formula & case & theory & remark & E_seg relative to a substitutional site in bulk Cu (negative if bound) [eV] \\
\hline
Si at the Σ11 (332)[1-10] symmetric tilt grain boundary in fcc Cu & substituting for Cu 2.4 Å from the boundary plane, one solute atom per 1.20 nm² & r2SCAN & this method missed its lab check & -0.15 \\